Relaxed structures from a DFT study of one H2O molecule in amorphous GeSe

They can include metastable forms, forms that only their symmetry keeps from distorting, and reference structures, such as a clean host or a free molecule. Many lattices were held, and may come from another functional. Learned potentials proposed many of the starting structures, and made any amorphous part.

A cell of the film with one added H2O (52 Ge, 2 H, 1 O and 52 Se atoms), relaxed in r2SCAN+rVV10:
107
Lattice="14.0916 0.0484 0.2731 0.0524 14.2498 0.4409 0.2779 0.4466 14.1601" pbc="T T T"
Se 6.062 2.3 0.378
Se 13.645 0.618 0.46
Se 2.923 1.602 0.637
Ge 0.861 6.494 0.74
Ge 3.406 6.904 0.679
Ge 0.729 2.524 0.955
Se 8.637 13.719 0.987
Ge 8.086 3.441 1.219
Se 2.097 10.889 1.361
Se 11.483 3.393 1.738
Ge 8.829 1.211 2.086
Ge 3.367 9.002 2.176
Ge 8.61 11.77 2.486
Ge 4.663 1.663 2.557
Se 3.727 5.348 2.682
Ge 6.115 6.498 2.692
Se 5.585 9.838 2.668
Se 4.616 13.44 2.772
Ge 13.28 6.631 2.904
Se 12.753 8.951 2.948
Ge 11.028 1.522 3.171
Se 0.839 13.253 3.236
Se 0.552 2.731 3.326
Se 8.953 8.076 3.307
Se 7.485 4.405 3.454
Ge 11.602 4.928 3.529
Ge 13.326 0.714 3.82
Ge 6.677 12.92 3.803
Se 10.491 12.597 3.977
Se 7.434 0.87 4.079
Ge 9.383 5.871 4.098
Se 2.357 8.53 4.397
Se 0.317 5.993 4.727
Ge 5.812 9.423 5.018
Ge 3.35 6.224 5.073
Se 5.852 6.886 5.161
Ge 12.146 8.968 5.269
Ge 8.333 9.347 5.286
Se 3.254 0.823 5.381
Se 10.45 2.131 5.408
Ge 12.866 4.003 5.507
Ge 10.383 10.74 5.497
Ge 1.472 13.382 5.524
Se 13.874 10.487 6.054
Se 6.287 12.176 6.091
Ge 9.298 14.124 6.131
Se 13.509 0.262 6.168
Ge 3.608 9.664 6.192
Ge 9.221 5.945 6.545
Ge 1.62 2.266 6.907
Ge 13.172 7.277 6.918
Ge 2.576 11.785 7.074
Se 11.493 5.401 7.242
Ge 4.454 13.404 7.211
Se 8.923 8.182 7.279
Ge 7.706 4.238 7.601
Se 10.584 11.685 7.706
Se 7.503 0.351 7.899
Se 3.423 3.901 7.913
Se 3.962 8.21 7.999
Ge 12.849 10.951 8.145
Ge 1.818 6.921 8.389
Se 1.718 0.583 8.752
H 5.204 3.22 8.812
Se 11.117 0.394 8.863
Ge 0.967 11.353 8.954
Se 13.507 3.607 9.128
Se 6.638 5.906 9.215
O 6.035 2.962 9.326
Ge 9.47 3.808 9.398
Se 12.452 8.959 9.433
H 5.961 1.99 9.483
Ge 0.776 8.92 9.529
Ge 5.242 14.142 9.456
Ge 8.893 0.345 9.761
Ge 11.508 2.541 9.81
Se 5.443 11.749 9.841
Ge 0.914 2.264 10.21
Ge 2.718 3.956 10.179
Se 10.308 5.786 10.504
Ge 8.792 9.551 10.459
Se 2.451 6.211 10.72
Ge 8.285 7.045 10.651
Ge 6.404 4.02 11.086
Se 8.427 2.321 11.154
Ge 0.847 12.081 11.366
Se 4.183 2.807 11.687
Se 8.919 12.723 11.669
Ge 6.68 11.885 11.832
Ge 1.118 9.639 11.888
Se 11.621 2.447 12.204
Se 6.949 9.574 12.179
Se 2.626 13.379 12.228
Ge 13.609 1.217 12.263
Se 3.473 9.548 12.336
Se 12.936 13.225 12.271
Se 10.486 9.425 12.374
Ge 12.073 7.423 12.472
Se 7.556 6.454 12.968
Ge 9.574 4.915 13.34
Ge 3.594 11.654 13.517
Se 0.812 4.827 13.639
Ge 4.263 4.131 13.886
Se 5.73 12.694 13.854
Se 13.893 8.715 13.971
Ge 8.829 8.497 14.086
Se 10.85 6.722 14.546

A cell of the film with one added H2O (52 Ge, 2 H, 1 O and 52 Se atoms), relaxed in r2SCAN+rVV10:
107
Lattice="14.0916 0.0484 0.2731 0.0524 14.2498 0.4409 0.2779 0.4466 14.1601" pbc="T T T"
Se 3.044 1.816 0.151
Se 6.198 2.246 0.202
Se 10.62 6.325 0.441
Se 13.791 0.606 0.465
Ge 0.755 6.486 0.721
Ge 0.851 2.564 0.795
Ge 3.289 6.865 0.86
Se 8.708 13.695 0.871
Ge 8.149 3.381 1.221
Se 2.091 10.866 1.287
Se 11.528 3.334 1.733
Ge 8.902 1.14 2.026
Ge 4.633 1.562 2.281
Ge 3.263 8.992 2.284
Ge 8.579 11.693 2.3
Se 4.566 13.362 2.589
Se 5.511 9.772 2.72
Ge 5.931 6.398 2.772
Se 3.503 5.342 2.9
Ge 13.157 6.627 2.87
Se 12.668 8.951 2.914
Ge 11.079 1.45 3.169
Se 0.702 2.763 3.164
Se 8.846 7.939 3.309
Se 0.974 13.286 3.253
Se 7.368 4.29 3.441
Ge 11.538 4.872 3.521
Ge 6.645 12.866 3.633
Ge 13.451 0.768 3.773
Se 10.448 12.438 3.822
Se 7.368 0.829 3.902
Ge 9.274 5.726 4.087
Se 2.279 8.621 4.549
Se 0.224 6.02 4.705
Ge 5.772 9.357 5.067
Se 5.73 6.824 5.238
Ge 3.186 6.3 5.262
Ge 12.113 8.994 5.253
Ge 8.278 9.214 5.295
Se 3.428 0.925 5.362
Se 10.431 2.01 5.396
Ge 10.281 10.675 5.425
Ge 12.846 3.969 5.48
Ge 1.62 13.522 5.522
Se 13.774 10.611 5.987
Se 6.314 12.183 5.965
Ge 9.184 14.013 6.032
Se 13.674 0.425 6.148
Ge 3.622 9.729 6.301
Ge 9.137 5.759 6.535
Ge 13.063 7.251 6.885
Ge 1.818 2.425 7.011
Ge 2.633 11.905 7.1
Se 11.45 5.29 7.2
Ge 4.574 13.466 7.167
Se 8.878 8.016 7.265
Se 10.433 11.713 7.6
Ge 7.717 4.036 7.731
Se 7.676 0.452 7.832
Ge 1.599 7.13 8.067
Se 3.9 8.29 8.125
Ge 12.751 11.105 8.061
Se 3.572 4.07 8.159
Se 2.03 0.693 8.784
Ge 0.886 11.541 8.877
Se 13.643 3.48 9.15
Se 6.746 5.732 9.318
Ge 0.691 9.105 9.301
Se 11.34 14.487 9.306
Ge 9.566 3.644 9.424
Se 12.362 9.133 9.372
Ge 5.489 14.116 9.38
H 4.846 2.983 9.535
Se 5.612 11.697 9.679
Ge 11.638 2.393 9.795
H 5.806 1.861 10.167
Ge 9.108 14.481 10.167
Ge 1.1 2.232 10.325
Ge 2.557 4.309 10.292
O 5.352 2.712 10.361
Se 1.276 6.277 10.363
Ge 8.91 9.45 10.397
Se 10.448 5.611 10.534
Ge 8.466 6.928 10.647
Se 8.504 2.142 11.087
Ge 6.45 4.157 11.344
Ge 0.89 12.047 11.341
Se 8.998 12.574 11.591
Ge 1.181 9.582 11.737
Ge 6.75 11.755 11.726
Se 4.206 5.211 11.853
Se 6.995 9.437 12.042
Se 2.739 13.277 12.143
Se 11.712 2.367 12.195
Ge 13.695 1.139 12.284
Se 3.51 9.436 12.265
Se 10.525 9.427 12.373
Se 13.007 13.14 12.392
Ge 12.105 7.429 12.492
Se 7.702 6.393 12.981
Ge 9.727 4.877 13.431
Ge 3.645 11.529 13.456
Se 0.643 4.886 13.562
Se 5.805 12.545 13.762
Se 13.923 8.761 13.889
Ge 8.841 8.528 14.057
Ge 4.584 4.42 14.282

A cell of the film (52 Ge and 52 Se atoms), relaxed in r2SCAN+rVV10:
104
Lattice="13.6775 -0.109 0.2481 -0.1084 13.5992 -0.0274 0.2457 -0.0335 14.3749" pbc="T T T"
Se 9.287 1.602 0.205
Ge 9.527 11.301 0.171
Ge 8.491 4.634 0.285
Se 4.194 8.463 0.293
Se 2.658 4.742 0.46
Se 0.364 7.808 0.472
Se 6.109 3.557 0.632
Ge 12.814 9.827 0.776
Ge 3.831 12.166 0.805
Se 13.071 1.359 0.997
Se 11.458 4.874 1.046
Se 7.231 10.67 1.262
Se 2.139 10.745 1.738
Ge 3.691 2.023 1.978
Ge 6.827 8.316 2.224
Ge 0.35 5.569 2.404
Ge 5.966 5.106 2.639
Se 4.834 13.453 2.58
Se 10.229 11.859 2.68
Ge 9.637 2.293 2.897
Ge 13.516 2.889 2.878
Se 8.491 4.648 2.886
Ge 3.139 8.708 3.311
Ge 12.171 10.399 3.272
Se 9.084 8.349 3.51
Se 1.734 1.787 3.721
Se 5.055 3.201 4.026
Ge 1.68 11.647 4.021
Se 13.216 12.482 4.037
Se 2.325 5.655 4.128
Se 8.024 1.024 4.242
Se 4.991 10.358 4.156
Se 12.306 6.286 4.266
Ge 8.764 10.714 4.445
Se 11.657 2.409 4.537
Se 1.317 9.366 4.803
Ge 3.974 12.546 4.834
Ge 2.835 3.505 5.315
Ge 8.624 6.601 5.305
Se 6.158 7.262 5.702
Ge 9.83 0.208 5.843
Ge 6.99 3.007 5.777
Ge 11.239 4.565 5.768
Ge 0.624 6.58 5.791
Ge 6.475 9.793 6.12
Se 10.754 10.342 6.187
Se 5.771 1.053 6.815
Se 13.555 4.066 7.01
Ge 9.965 8.172 7.012
Se 8.128 12.375 7.277
Se 9.226 2.085 7.399
Se 1.961 0.919 7.454
Se 2.793 6.938 7.771
Se 4.766 10.295 7.892
Se 6 4.631 8.067
Ge 5.346 7.108 8.132
Se 12.181 7.825 8.14
Se 11.98 13.323 8.146
Se 1.343 10.719 8.165
Ge 4.061 1.41 8.481
Ge 10.115 11.452 8.471
Se 9.835 4.972 8.573
Ge 7.493 0.628 8.804
Se 8.451 8.619 8.886
Ge 10.945 1.777 9.174
Ge 1.743 12.839 9.165
Ge 4.249 3.7 9.354
Ge 13.674 4.456 9.377
Ge 2.374 5.342 9.471
Ge 12.6 10.045 9.527
Ge 5.973 11.689 9.496
Ge 11.63 5.989 9.69
Ge 8.268 6.194 10.076
Ge 2.451 9.275 10.088
Ge 4.004 13.107 10.126
Ge 13.255 13.456 10.295
Se 9.72 0.189 10.686
Ge 10.161 9.189 10.69
Ge 13.414 2.382 10.759
Se 5.881 7.939 11.206
Se 13.697 8.631 11.262
Se 7.543 3.394 11.408
Ge 5.124 3.175 11.616
Se 2.718 6.396 11.61
Se 10.335 6.748 11.609
Ge 6.287 10.286 11.624
Se 1.716 2.72 11.893
Se 8.669 10.528 12.033
Se 2.627 10.99 12.004
Se 11.587 3.273 12.051
Se 12.37 12.221 12.106
Ge 4.656 0.779 12.23
Ge 8.489 1.394 12.348
Ge 0.34 10.636 12.622
Ge 1.337 4.914 12.971
Se 6.637 13.458 12.964
Ge 5.882 7.018 13.409
Ge 4.88 4.728 13.503
Ge 12.869 6.264 13.584
Se 3.05 0.328 14.034
Ge 5.607 10.464 14.074
Se 10.953 9.091 14.254
Ge 11.7 2.701 14.361
Se 8.056 7.152 14.442

A cell of the film with one added H2O (52 Ge, 2 H, 1 O and 52 Se atoms), relaxed in r2SCAN+rVV10:
107
Lattice="13.6775 -0.109 0.2481 -0.1084 13.5992 -0.0274 0.2457 -0.0335 14.3749" pbc="T T T"
Ge 8.512 4.664 0.313
Se 7.714 7.193 0.321
Se 4.152 8.458 0.299
Se 2.643 4.815 0.412
Ge 12.776 9.796 0.418
Se 0.234 7.838 0.532
Se 6.115 3.562 0.621
Ge 3.814 12.19 0.774
Se 13.111 1.384 0.978
Se 11.486 4.864 0.997
Se 7.191 10.662 1.272
Se 2.101 10.753 1.712
Ge 3.691 2.046 1.967
Ge 0.339 5.482 2.414
Ge 6.687 8.321 2.38
Ge 12.221 11.083 2.512
Ge 6.012 5.089 2.638
Se 4.802 13.454 2.573
Se 10.07 11.935 2.667
Ge 9.663 2.261 2.88
Ge 13.522 2.85 2.898
Se 8.523 4.611 2.913
H 11.796 8.576 3.242
Ge 3.108 8.69 3.27
Se 8.997 8.351 3.633
O 12.187 9.401 3.599
Se 1.745 1.785 3.725
Se 5.062 3.169 3.982
H 13.073 9.188 4.039
Ge 1.724 11.615 3.987
Se 2.371 5.616 4.061
Se 13.241 12.517 4.058
Se 8.058 0.968 4.225
Se 4.936 10.331 4.176
Se 12.304 6.147 4.287
Se 11.683 2.324 4.521
Ge 8.725 10.69 4.644
Se 1.302 9.366 4.835
Ge 3.972 12.556 4.847
Ge 2.86 3.496 5.322
Ge 8.713 6.59 5.447
Ge 6.986 2.953 5.72
Ge 0.703 6.454 5.799
Se 6.245 7.265 5.822
Ge 9.811 0.247 5.93
Ge 11.378 4.421 5.917
Ge 6.454 9.77 6.15
Se 10.709 10.359 6.278
Se 0.089 4.004 6.582
Se 5.776 1.009 6.789
Ge 10.073 8.152 7.136
Se 8.116 12.423 7.342
Se 1.967 0.788 7.403
Se 9.189 2.195 7.422
Se 2.862 6.923 7.736
Se 5.935 4.51 7.908
Se 4.793 10.23 7.925
Se 11.95 13.305 8.148
Ge 5.397 6.97 8.207
Se 12.298 7.795 8.161
Se 1.34 10.62 8.179
Ge 4.045 1.36 8.435
Ge 10.082 11.428 8.579
Ge 7.502 0.722 8.808
Se 10.182 4.966 8.866
Se 8.522 8.629 8.938
Ge 10.984 1.895 9.138
Ge 13.642 4.484 9.213
Ge 1.724 12.761 9.178
Ge 4.234 3.651 9.295
Ge 2.35 5.251 9.354
Ge 12.603 9.992 9.41
Ge 5.995 11.667 9.507
Ge 8.264 6.102 9.991
Ge 2.429 9.199 10.145
Ge 4.017 13.092 10.081
Ge 11.836 6.125 10.229
Ge 13.359 -0.104 10.284
Ge 13.574 2.412 10.641
Se 9.754 0.304 10.667
Ge 10.123 8.986 10.942
Se 5.956 7.944 11.259
Se 13.647 8.722 11.323
Se 7.523 3.449 11.389
Se 2.728 6.349 11.489
Ge 5.113 3.176 11.569
Ge 6.257 10.296 11.659
Se 1.757 2.691 11.941
Se 9.656 6.772 11.94
Se 8.636 10.7 11.914
Se 11.718 3.297 11.988
Se 2.603 10.979 12.049
Ge 4.671 0.778 12.184
Se 12.382 12.428 12.222
Ge 8.483 1.458 12.32
Ge 0.296 10.811 12.469
Ge 1.34 4.933 12.899
Se 6.652 13.5 12.967
Ge 4.884 4.72 13.479
Ge 12.805 6.242 13.498
Ge 5.892 7.02 13.455
Se 3.046 0.341 13.988
Ge 5.586 10.453 14.1
Ge 11.74 2.703 14.289
Se 10.82 9.112 14.305
Ge 9.578 11.312 14.348
Se 9.555 1.612 14.533

A cell of the film with one added H2O (52 Ge, 2 H, 1 O and 52 Se atoms), relaxed in r2SCAN+rVV10:
107
Lattice="13.6775 -0.109 0.2481 -0.1084 13.5992 -0.0274 0.2457 -0.0335 14.3749" pbc="T T T"
Ge 8.483 4.617 0.198
Ge 9.592 11.351 0.242
Se 0.487 7.829 0.269
Se 4.212 8.465 0.315
Se 2.689 4.71 0.45
O 12.27 12.499 0.512
Se 6.137 3.552 0.627
Ge 12.858 9.803 0.741
Se 9.722 1.666 0.829
Se 13.579 1.954 0.817
Ge 3.869 12.188 0.849
Se 11.464 5.191 0.994
Se 7.26 10.627 1.28
H 12.581 12.858 1.364
Se 2.172 10.748 1.737
Ge 3.721 2.066 2.069
Ge 6.821 8.277 2.218
Ge 0.356 5.842 2.431
Ge 5.972 5.097 2.631
Se 10.215 11.724 2.747
Se 4.829 13.469 2.662
Se 8.558 4.736 2.835
Ge 13.679 3.174 2.915
Ge 9.523 2.487 3.055
Ge 3.167 8.72 3.34
Ge 12.206 10.289 3.287
Se 9.078 8.241 3.511
Se 1.732 1.918 3.813
Ge 1.676 11.656 3.998
Se 13.192 12.451 3.963
Se 5.105 3.248 4.068
Se 8.056 1.035 4.156
Se 2.332 5.755 4.159
Se 4.999 10.371 4.221
Se 11.629 2.528 4.317
Se 12.28 6.412 4.338
Ge 8.747 10.591 4.458
Se 1.31 9.377 4.791
Ge 3.943 12.542 4.906
Ge 2.889 3.628 5.36
Ge 8.593 6.58 5.393
Se 6.138 7.268 5.731
Ge 9.876 0.183 5.766
Ge 11.183 4.609 5.805
Ge 0.573 6.605 5.829
Ge 6.977 3.114 6.062
Ge 6.486 9.801 6.182
Se 10.744 10.262 6.163
Se 5.762 1.081 6.769
Se 13.493 4.024 6.978
Ge 9.883 8.157 7.046
Se 9.447 2.161 7.173
Se 8.153 12.43 7.192
Se 1.986 0.914 7.408
Se 2.8 6.905 7.782
Se 4.762 10.312 7.963
Se 12.038 13.306 8.008
Se 6.02 4.636 8.136
Se 12.075 7.717 8.113
Se 1.289 10.71 8.146
Ge 5.324 7.131 8.16
Ge 4.088 1.394 8.448
Ge 10.122 11.478 8.421
Se 9.706 4.879 8.633
Se 8.405 8.601 8.928
Ge 7.378 0.299 9.041
Ge 10.873 1.666 9.107
Ge 1.747 12.823 9.1
Ge 4.235 3.655 9.378
Ge 13.607 4.412 9.361
Ge 2.348 5.285 9.463
Ge 12.485 10.026 9.578
Ge 5.878 11.693 9.61
Ge 11.543 5.914 9.671
Ge 2.44 9.275 10.023
Ge 3.946 13.148 10.149
Ge 8.188 6.092 10.172
Ge 13.255 13.445 10.163
Se 9.562 0.042 10.483
Ge 13.303 2.334 10.732
Ge 10.121 9.113 10.7
Se 5.84 7.967 11.21
Se 13.693 8.568 11.213
Se 7.556 3.329 11.456
Ge 5.176 3.131 11.616
Se 2.701 6.33 11.597
Se 10.323 6.691 11.631
Se 1.707 2.649 11.745
Ge 6.319 10.297 11.681
Se 12.283 12.016 11.781
Se 2.628 10.983 11.958
Se 11.459 3.088 12.121
Se 8.691 10.501 12.054
Ge 4.665 0.754 12.265
Ge 8.666 1.314 12.5
Ge 0.345 10.577 12.559
Ge 1.361 4.789 12.95
Se 6.615 13.401 12.944
Ge 12.976 6.273 13.435
Ge 5.864 7.018 13.402
Ge 4.888 4.714 13.476
Se 3.072 0.319 14.072
Ge 5.63 10.483 14.113
Se 10.977 9.133 14.217
H 12.66 13.169 14.235
Se 8.063 7.108 14.415
Ge 11.85 2.978 14.478

A cell of the film with one added H2O (52 Ge, 2 H, 1 O and 52 Se atoms), relaxed in r2SCAN+rVV10:
107
Lattice="13.6775 -0.109 0.2481 -0.1084 13.5992 -0.0274 0.2457 -0.0335 14.3749" pbc="T T T"
Ge 8.474 4.594 0.209
Se 0.477 7.842 0.239
Ge 9.55 11.231 0.159
Se 4.2 8.484 0.316
Se 2.665 4.681 0.472
Se 6.12 3.541 0.674
Ge 12.757 9.69 0.711
H 13.518 12.556 0.727
Se 9.69 1.677 0.826
Se 13.519 1.895 0.942
Ge 3.921 12.224 0.881
Se 11.459 5.182 0.988
Se 7.268 10.641 1.257
Se 2.176 10.797 1.696
Ge 3.737 2.137 2.224
Ge 6.813 8.279 2.211
Ge 0.358 5.847 2.459
Se 10.238 11.752 2.633
Ge 5.99 5.125 2.654
Se 4.825 13.492 2.742
Se 8.565 4.745 2.839
Ge 13.67 3.198 2.965
Ge 9.524 2.492 3.063
Ge 12.214 10.341 3.206
Ge 3.099 8.722 3.322
Se 9.058 8.261 3.509
Se 13.228 12.515 3.784
Se 1.713 1.968 3.924
Ge 1.672 11.686 3.961
Se 8.048 1.044 4.153
Se 5.115 3.323 4.155
Se 2.326 5.791 4.19
Se 4.979 10.351 4.165
Se 11.62 2.549 4.346
Se 12.265 6.419 4.349
Ge 8.777 10.636 4.42
Se 1.264 9.42 4.775
Ge 3.93 12.498 4.942
Ge 2.874 3.695 5.446
Ge 8.564 6.583 5.381
Ge 9.866 0.151 5.737
Se 6.112 7.267 5.734
Ge 11.183 4.628 5.833
Ge 0.536 6.642 5.843
Ge 6.999 3.134 6.121
Ge 6.501 9.787 6.101
Se 10.75 10.25 6.137
Se 5.751 1.095 6.769
Se 13.507 4.039 6.984
Ge 9.863 8.142 7.015
Se 9.462 2.131 7.141
Se 8.151 12.416 7.182
Se 1.96 0.949 7.464
Se 2.772 6.921 7.817
Se 4.785 10.274 7.891
Se 12.057 13.289 8
Se 12.032 7.648 8.067
Se 6.031 4.673 8.162
Ge 5.284 7.21 8.173
Se 1.298 10.733 8.181
Ge 10.143 11.447 8.387
Ge 4.088 1.403 8.461
Se 9.674 4.799 8.656
Se 8.386 8.566 8.894
Ge 7.362 0.272 9.027
Ge 10.895 1.676 9.073
Ge 1.732 12.833 9.142
Ge 4.253 3.667 9.388
Ge 13.606 4.402 9.372
Ge 2.346 5.283 9.482
Ge 11.521 5.877 9.643
Ge 12.439 10.019 9.619
Ge 5.862 11.653 9.572
Ge 2.341 9.304 10.131
Ge 3.953 13.137 10.135
Ge 8.147 5.992 10.181
Ge 13.22 13.434 10.181
Se 9.561 0.077 10.456
Ge 10.097 9.039 10.654
Ge 13.302 2.323 10.751
Se 5.809 7.929 11.213
Se 13.654 8.561 11.218
Se 7.587 3.388 11.519
Ge 5.205 3.151 11.62
Se 2.684 6.308 11.625
Se 10.307 6.657 11.608
Ge 6.3 10.258 11.652
Se 12.139 11.92 11.673
Se 1.701 2.617 11.776
Se 8.678 10.455 12
Se 2.503 11.062 12.021
Se 11.476 3.102 12.143
Ge 4.761 0.756 12.209
Ge 8.728 1.331 12.481
Ge 0.219 10.722 12.657
Se 6.692 13.383 12.884
Ge 1.347 4.756 12.965
Ge 12.966 6.25 13.412
Ge 5.835 7 13.417
Ge 4.873 4.689 13.514
H 1.127 13.169 13.821
O 0.266 12.7 13.897
Se 3.284 0.475 14.125
Ge 5.63 10.492 14.095
Se 10.887 8.968 14.246
Se 8.033 7.092 14.415
Ge 11.854 2.955 14.508

A cell of the film with one added H2O (52 Ge, 2 H, 1 O and 52 Se atoms), relaxed in r2SCAN+rVV10:
107
Lattice="13.6775 -0.109 0.2481 -0.1084 13.5992 -0.0274 0.2457 -0.0335 14.3749" pbc="T T T"
Ge 8.425 4.627 0.221
Ge 9.515 11.181 0.166
Se 4.152 8.417 0.344
Se 0.373 7.72 0.436
Se 2.597 4.583 0.474
Se 6.076 3.511 0.637
Ge 3.836 12.134 0.805
Se 13.06 1.397 0.874
Ge 12.761 9.706 0.851
Se 11.379 4.817 0.954
Se 7.202 10.628 1.262
Se 2.098 10.769 1.734
Ge 3.714 1.996 1.922
Ge 6.772 8.293 2.24
Ge 0.457 5.778 2.417
Ge 13.501 3.07 2.645
Ge 5.893 5.139 2.574
Se 10.194 11.769 2.646
Se 4.858 13.417 2.573
Ge 9.421 2.315 2.77
Se 8.398 4.683 2.831
Ge 3.068 8.741 3.339
Ge 12.119 10.337 3.345
Se 9.033 8.342 3.538
Se 1.69 1.889 3.599
Se 13.189 12.493 3.929
Se 5.047 3.265 4.018
Ge 1.681 11.714 3.999
Se 7.876 1.035 4.201
Se 11.468 2.882 4.23
Se 2.383 5.735 4.171
Se 12.393 6.561 4.244
Se 4.978 10.321 4.151
Ge 8.727 10.694 4.492
Ge 4.007 12.546 4.832
Se 1.288 9.462 4.859
Ge 2.798 3.48 5.272
Ge 8.602 6.565 5.296
H 12.51 1.657 5.516
Ge 9.731 0.053 5.585
Ge 11.2 4.906 5.691
Se 6.139 7.229 5.729
Ge 6.923 3.028 5.776
Ge 0.683 6.699 5.812
H 12.938 0.203 5.995
Ge 6.454 9.754 6.121
O 12.882 1.144 6.29
Se 10.631 10.306 6.276
Se 5.701 1.09 6.718
Se 13.535 4.2 6.996
Ge 9.919 8.101 7.031
Se 9.657 2.034 7.116
Se 8.057 12.558 7.269
Se 1.939 0.888 7.61
Se 2.801 6.951 7.852
Se 4.77 10.287 7.887
Ge 11.946 1.649 8.07
Se 6.024 4.645 8.123
Ge 5.343 7.138 8.174
Se 12.113 7.739 8.187
Se 1.335 10.667 8.309
Se 12.027 12.79 8.396
Ge 4.12 1.389 8.478
Se 9.828 4.763 8.626
Ge 9.775 11.354 8.581
Ge 7.982 0.981 8.837
Se 8.398 8.462 8.91
Ge 1.781 12.771 9.318
Ge 4.275 3.666 9.385
Ge 13.709 4.453 9.383
Ge 2.405 5.315 9.517
Ge 6.067 11.614 9.493
Ge 12.487 9.902 9.65
Ge 11.589 5.875 9.723
Ge 8.22 5.986 10.083
Ge 4.113 13.082 10.093
Ge 2.404 9.241 10.208
Se 9.813 0.314 10.521
Ge 13.26 13.345 10.468
Ge 13.422 2.305 10.683
Ge 10.085 9.029 10.733
Se 5.822 7.824 11.23
Se 13.657 8.531 11.367
Se 7.542 3.344 11.506
Ge 5.128 3.112 11.637
Se 10.286 6.623 11.639
Ge 6.238 10.18 11.621
Se 2.68 6.313 11.688
Se 1.729 2.624 11.815
Se 11.596 3.261 11.926
Se 8.624 10.404 12.053
Se 2.532 10.979 12.107
Ge 4.694 0.711 12.224
Ge 8.502 1.244 12.235
Se 12.328 12.168 12.276
Ge 0.277 10.547 12.727
Ge 1.294 4.761 12.964
Se 6.649 13.368 12.971
Ge 5.806 6.951 13.445
Ge 4.824 4.655 13.515
Ge 12.852 6.147 13.53
Se 3.084 0.325 14.038
Ge 5.58 10.398 14.074
Ge 11.636 2.654 14.225
Se 10.918 8.946 14.315
Se 9.52 1.451 14.433
Se 7.995 7.118 14.432

A cell of the film (52 Ge and 52 Se atoms), relaxed in r2SCAN+rVV10:
104
Lattice="13.6775 -0.109 0.2481 -0.1084 13.5992 -0.0274 0.2457 -0.0335 14.3749" pbc="T T T"
Ge 8.525 4.675 0.322
Se 2.638 4.753 0.38
Se 7.678 7.192 0.425
Se 0.283 7.871 0.396
Se 4.12 8.472 0.384
Ge 12.696 9.778 0.516
Se 6.117 3.546 0.634
Ge 3.863 12.263 0.789
Se 13.179 1.543 0.928
Se 11.462 4.953 0.945
Se 7.17 10.625 1.449
Se 1.896 11.037 1.452
Ge 3.702 2.022 2.116
Ge 0.431 5.602 2.387
Ge 6.735 8.232 2.556
Ge 6.041 5.065 2.657
Ge 2.289 8.779 2.734
Ge 12.307 10.896 2.783
Se 4.678 13.334 2.783
Ge 9.692 2.257 2.863
Ge 13.518 2.991 2.895
Se 8.544 4.557 2.925
Se 10.04 11.594 2.957
Se 9.155 8.071 3.622
Se 13.12 12.974 3.591
Se 1.706 1.935 3.831
Ge 1.404 11.842 3.76
Se 5.079 3.183 4.038
Se 2.47 5.742 3.999
Se 0.213 9.701 4.124
Se 8.119 0.883 4.158
Se 12.408 6.361 4.229
Se 3.976 9.881 4.425
Se 11.656 2.521 4.545
Ge 8.842 10.317 4.748
Ge 3.604 12.273 4.941
Ge 2.891 3.671 5.364
Ge 8.736 6.515 5.577
Ge 7.025 2.833 5.743
Ge 0.801 6.711 5.7
Ge 11.408 4.679 5.847
Ge 9.89 0.203 5.861
Se 6.382 7.479 5.934
Ge 6.105 10.024 5.976
Se 10.873 10.189 6.32
Se 0.129 4.307 6.533
Se 5.769 0.879 6.714
Ge 10.193 8.005 7.25
Se 8.205 12.297 7.253
Se 9.235 2.13 7.384
Se 1.975 0.856 7.453
Se 2.951 6.951 7.726
Se 6.032 4.507 7.82
Se 12.011 13.233 8.142
Se 12.472 7.738 8.185
Se 4.88 10.087 8.169
Se 1.406 10.603 8.161
Ge 5.484 6.999 8.259
Ge 4.111 1.354 8.406
Ge 10.156 11.314 8.564
Ge 7.557 0.576 8.736
Se 10.248 4.988 8.849
Se 8.655 8.599 9.037
Ge 11.01 1.797 9.104
Ge 4.34 3.658 9.233
Ge 13.739 4.514 9.205
Ge 1.783 12.761 9.176
Ge 2.448 5.26 9.324
Ge 12.719 9.974 9.384
Ge 6.067 11.659 9.603
Ge 8.324 6.075 10.021
Ge 4.083 13.109 10.081
Ge 11.949 6.108 10.202
Ge 2.482 9.224 10.201
Ge 13.286 13.456 10.251
Se 9.754 0.232 10.629
Ge 13.587 2.392 10.567
Ge 10.209 8.856 11.134
Se 7.595 3.423 11.338
Se 5.967 7.98 11.347
Se 13.696 8.734 11.343
Ge 5.19 3.208 11.534
Se 2.765 6.331 11.478
Se 1.802 2.68 11.834
Ge 6.306 10.326 11.788
Se 11.728 3.297 11.912
Se 8.699 10.661 12.033
Se 9.602 6.655 12.061
Se 2.584 11.023 12.073
Ge 4.74 0.822 12.164
Se 12.377 12.427 12.206
Ge 8.542 1.44 12.296
Ge 0.27 10.807 12.54
Ge 1.351 4.89 12.849
Se 6.807 -0.083 13.005
Ge 12.803 6.238 13.409
Ge 4.901 4.71 13.483
Ge 5.872 7.027 13.529
Se 3.157 0.426 13.979
Ge 11.775 2.794 14.234
Ge 5.609 10.449 14.23
Se 10.78 9.018 14.354
Ge 9.535 11.208 14.447
Se 9.63 1.622 14.501
